Calculated properties

Calculations on MnNiAc2O6 (Fm-3m) (transition: Curie) with r²SCAN+U fit to orders, mean field yield a mean-field estimate of the Curie point from Jij fitted to spin-configuration energies of 531 K.
Calculations on MnBr2 (P-1) (transition: Curie) with r²SCAN+U+rVV10 fit to orders, mean field yield a mean-field estimate of the Curie point from Jij fitted to spin-configuration energies of 81 K.